First-principles data

Electrons in ZnSiAsP in I2$_1$2$_1$2$_1$ was studied in r2SCAN + spin-orbit coupling, where its S at carrier concentration 1e+18 cm⁻³ and T = 600 K equals -557 μV K⁻¹, its S at carrier concentration 1e+19 cm⁻³ and T = 600 K equals -361 μV K⁻¹, its S at carrier concentration 1e+20 cm⁻³ and T = 600 K equals -183 μV K⁻¹ and its S at carrier concentration 1e+21 cm⁻³ and T = 600 K equals -64 μV K⁻¹.
Electrons in LaTiTaO$_6$ in C2 was studied in r2SCAN + spin-orbit coupling (remark: The electrons are so heavy that they may hop rather than move in bands, which the calculation assumes), where its S at carrier concentration 1e+18 cm⁻³ and T = 600 K equals -814 μV K⁻¹, its S at carrier concentration 1e+19 cm⁻³ and T = 600 K equals -615 μV K⁻¹, its S at carrier concentration 1e+20 cm⁻³ and T = 600 K equals -417 μV K⁻¹ and its S at carrier concentration 1e+21 cm⁻³ and T = 600 K equals -221 μV K⁻¹.
Within r2SCAN + spin-orbit coupling, holes in LiSmGe in P-62m (remark: The undoped crystal's own electrons and holes change the coefficient by 10 μV/K or more up to 10²⁰ per cm³ at 300 K, up to 10²⁰ at 600 K and up to 10²¹ at 900 K, and the second set's often at heavier doping and lower temperature too. Those values, of which some even have their sign reversed, hang on the overlap, and on giving electrons and holes the same relaxation time. r2SCAN can close a real gap. In the DFT code and without spin-orbit coupling, HSE06 gives these bands no gap) is found to have a S at carrier concentration 1e+18 cm⁻³ and T = 600 K of -46 μV K⁻¹, a S at carrier concentration 1e+19 cm⁻³ and T = 600 K of -40 μV K⁻¹, a S at carrier concentration 1e+20 cm⁻³ and T = 600 K of 35 μV K⁻¹ and a S at carrier concentration 1e+21 cm⁻³ and T = 600 K of 96 μV K⁻¹.
Within HSE06 + spin-orbit coupling, electrons in Ba$_2$ZnBiSb in Cmc2$_1$ is found to have a S at carrier concentration 1e+18 cm⁻³ and T = 600 K of -216 μV K⁻¹, a S at carrier concentration 1e+19 cm⁻³ and T = 600 K of -179 μV K⁻¹ and a S at carrier concentration 1e+20 cm⁻³ and T = 600 K of -110 μV K⁻¹.
Holes in BaLa$_2$Ti$_3$O$_{10}$ in Cmcm was studied in HSE06 + spin-orbit coupling, where its S at carrier concentration 1e+18 cm⁻³ and T = 600 K equals 781 μV K⁻¹, its S at carrier concentration 1e+19 cm⁻³ and T = 600 K equals 583 μV K⁻¹, its S at carrier concentration 1e+20 cm⁻³ and T = 600 K equals 385 μV K⁻¹ and its S at carrier concentration 1e+21 cm⁻³ and T = 600 K equals 195 μV K⁻¹.
Holes in YPtGe$_2$ in Immm was studied in r2SCAN + spin-orbit coupling (remark: The undoped crystal's own electrons and holes change the coefficient by 10 μV/K or more up to 10²¹ per cm³ at 300 K, up to 10²¹ at 600 K and up to 10²¹ at 900 K, and the second set's often at heavier doping and lower temperature too. Those values hang on the overlap, and on giving electrons and holes the same relaxation time. HSE06 gives these bands no gap), where its S at carrier concentration 1e+18 cm⁻³ and T = 600 K equals 5 μV K⁻¹, its S at carrier concentration 1e+19 cm⁻³ and T = 600 K equals 5 μV K⁻¹, its S at carrier concentration 1e+20 cm⁻³ and T = 600 K equals 5 μV K⁻¹ and its S at carrier concentration 1e+21 cm⁻³ and T = 600 K equals 8 μV K⁻¹.
Within r2SCAN + spin-orbit coupling, holes in FeSi-type PtAl (remark: The undoped crystal's own electrons and holes change the coefficient by 10 μV/K or more up to 10²¹ per cm³ at 300 K, up to 10²¹ at 600 K and up to 10²¹ at 900 K, and the second set's often at heavier doping and lower temperature too. Those values hang on the overlap, and on giving electrons and holes the same relaxation time. HSE06 gives these bands no gap) is found to have a S at carrier concentration 1e+18 cm⁻³ and T = 600 K of 34 μV K⁻¹, a S at carrier concentration 1e+19 cm⁻³ and T = 600 K of 34 μV K⁻¹, a S at carrier concentration 1e+20 cm⁻³ and T = 600 K of 35 μV K⁻¹ and a S at carrier concentration 1e+21 cm⁻³ and T = 600 K of 43 μV K⁻¹.
Electrons in Sr$_5$CaTe$_6$ in C2/m was studied in HSE06 + spin-orbit coupling, where its S at carrier concentration 1e+18 cm⁻³ and T = 600 K equals -568 μV K⁻¹, its S at carrier concentration 1e+19 cm⁻³ and T = 600 K equals -371 μV K⁻¹, its S at carrier concentration 1e+20 cm⁻³ and T = 600 K equals -184 μV K⁻¹ and its S at carrier concentration 1e+21 cm⁻³ and T = 600 K equals -50 μV K⁻¹.